{"compound": "monoclinic ZrO2", "space_group": "P21/c", "system": "Zn on Zr's site", "method": "DD-RSH-CAM", "remark": "this charge state isn't settled", "shortest Zn–O bond length, q = -2 [angstrom]": 2.02, "Zn dopant offset from the lattice site at q = -2 [angstrom]": 0.14}
{"compound": "alpha-TeO2", "space_group": "No. 92", "system": "substitutional zinc impurity at the tellurium site", "method": "DFT (r2SCAN)", "shortest Zn–O bond length, q = 0 [angstrom]": 1.97, "Zn dopant offset from the lattice site at q = 0 [angstrom]": 0.40, "shortest Zn–O bond length, q = -2 [angstrom]": 1.91, "Zn dopant offset from the lattice site at q = -2 [angstrom]": 0.46}